Simulation summary

Within r2SCAN+rVV10 shifted to the HSE06 gap, Rb3Ca2CuCl9 in C2/m is found to have a computed E<sub>onset</sub> − E<sub>g</sub> of 0.98 eV, a direct optical absorption onset E<sub>onset</sub> at 10 μm⁻¹ of 3.89 eV, a direct absorption coefficient at 589 nm of 0.00 per μm and an ideal solar cell efficiency for a 0.5 μm thick absorber with direct absorption only of 1.7 %.
Within r2SCAN, orthorhombic CaAu<sub>3</sub>Zn<sub>2</sub> intermetallic in Cmcm is found to have a V<sub>zz</sub>(Ca) of 1.88 ×10²¹ V/m², an EFG asymmetry parameter η at the Ca site of 0.16, a Ca NQCC (absolute value) of 1.85 MHz, a maximum calcium nuclear quadrupole resonance (NQR) frequency of 0.396 MHz, a V<sub>zz</sub>(Zn) of -3.50 ×10²¹ V/m² and an EFG asymmetry parameter η at the Zn site of 0.02.
monoclinic RaZrP<sub>2</sub>O<sub>8</sub> in C2/m was studied in r2SCAN, where its effective mass of electrons equals 2.00 m₀.
Within r2SCAN, monoclinic calcium phosphide (Ca<sub>5</sub>P<sub>8</sub>) in C2/m is found to have a bulk modulus B<sub>0</sub> of 56 GPa.
FeCrTe4 in P2/m was studied in r2SCAN+rVV10, where its density of states at the Fermi level with spin-orbit coupling equals 0.34 per eV per atom.
Sr2IrPd3Sb4 in P-4m2 was studied in r2SCAN, where its 5p orbital population per Sb atom (occupied states) equals 3.6 and its antimony 5p band centre (filled states only, Fermi level at zero) equals -3.60 eV.
Within r2SCAN, cubic Rh<sub>2</sub>ZrAl intermetallic in Fm-3m is found to have a Drude plasma energy ħΩ_p of 4.34 eV, a v<sub>F</sub>,rms of 3.56 ×10⁵ m/s and a ρ<sub>0λ</sub> product of 10.7 ×10⁻¹⁶ Ω m².
Ca3Cd3CoO8 in R-3m was studied in r2SCAN+U, where its electron DOS effective mass equals 1.6 m₀, its electron effective density of states (Nc) at 300 K equals 5.2e+19 per cm³, its energy distance to the next-lowest conduction band with the same spin orientation equals 0.22 eV, its m<sub>h</sub>* equals 1.4 m₀, its DOS effective mass m*<sub>DOS</sub> (holes) equals 2.8 m₀ and its effective DOS N<sub>v</sub> (T = 300 K) equals 1.2e+20 per cm³.